gas-phase dissociative electron attachment e⁻ + GeF(dmamp) → Ge(dmamp)⁻ (rearranged) + F, dmamp: 1-dimethylamino-2-methyl-2-propoxo by PBE0-D3(BJ)//ωB97X-D3(BJ) (remark: not checked against measurements) -> thermochemical threshold Eth(0 K) 5.37 eV
the gas-phase dissociative electron attachment e⁻ + GaMe2Br → GaMeBr + CH3⁻ by r²SCAN-D4//ωB97X-D3(BJ) (remark: not checked against measurements) -> thermochemical threshold Eth(0 K) 3.04 eV
gas-phase dissociative electron attachment e⁻ + Se(iPr)2 → Se(iPr) + iPr⁻ by PBE0-D3(BJ)//ωB97X-D3(BJ) (remark: not checked against measurements) -> thermochemical threshold Eth(0 K) 2.86 eV
the gas-phase dissociative ionization e⁻ + SiH2(iBu) → SiH2⁺ + iBu + 2 e⁻ by CCSD(T)//ωB97X-D3(BJ) (remark: not checked against measurements) -> thermochemical threshold Eth(0 K) 11.72 eV
gas-phase dissociative attachment (e + Nb(NH2)4 → NH2⁻ + Nb(NH2)3) by r²SCAN-D4//ωB97X-D3(BJ) (remark: not checked against measurements) -> thermochemical threshold Eth(0 K) 3.28 eV
gas-phase dissociative electron attachment e⁻ + GeH(NMe2) → Ge(NMe2) + H⁻ by r²SCAN-D4//ωB97X-D3(BJ) (remark: not checked against measurements) -> thermochemical threshold Eth(0 K) 2.19 eV
the gas-phase dissociative electron attachment e⁻ + SiH(NiPr2) → Si(NiPr2)⁻ + H by r²SCAN-D4//ωB97X-D3(BJ) (remark: not checked against measurements; a ground state's spin is unsure) -> thermochemical threshold Eth(0 K) 2.78 eV
Cl-loss channel forming Mn(CO)5⁻ in DEA to gaseous MnCl(CO)5 by r²SCAN-D4//ωB97X-D3(BJ) (remark: not checked against measurements; the double hybrid and the other functionals disagree) -> thermochemical threshold Eth(0 K) 0.29 eV